Simulation summary

r2SCAN+rVV10 gives a neutral vacant hafnium site (site 4 of 4) in ordered HfS$_{1.25}$Te$_{0.75}$ (Pm) (24-atom cell, from the pure elements) (remark: doubtful: it includes the strain energy of another functional's geometry) a formation enthalpy of 5.26 eV.
r2SCAN meta-GGA gives Mg$_2$Pd$_3$Sn intermetallic (C2/m) a Debye temperature from elastic wave velocities of 290.8 K.
r2SCAN+SOC gives Mg2ZnHgF4 (P2/m) (remark: doubtful: it includes the strain energy of another functional's geometry) an excess enthalpy over a mechanical mixture of R$\bar{3}$m MgHgF$_2$ and R$\bar{3}$m MgZnF$_2$ of -4.021 meV per atom.
HSE06 hybrid DFT predicts that a (001) thin film of ruthenium indium oxide (RuInO$_4$) (about 8 Å thick (on the ordered crystal's own axes), with S for the outermost O) has a density of states within about 0.2 eV of the Fermi energy of 0.161 states/eV per atom, a near-E$_F$ spin polarization of 0.52 % and a largest on-site spin moment of 0.560 Bohr magnetons.
DFT (PBEsol) gives ordered Sr$_{0.5}$Ca$_{0.5}$Si$_2$ (100) (I$\bar{4}$m2) (10.8 Å film) a calculated E$_g$ of 0.00 eV.
MACE-MPA-0 (machine-learned potential) gives Sb substituting for Te in Ga2S2Te (I41md) (1 in 8) an energy of substitution of 1.24 eV.
HSE06 hybrid DFT predicts that SrTeH6 (C2/m) has a calculated E$_g$ of 2.17 eV.
r2SCAN+D3(BJ) predicts that a sheet of Cd2SnBr6 (C2/m) (2 layers) has an energy of cleavage of 0.19 J/m^2.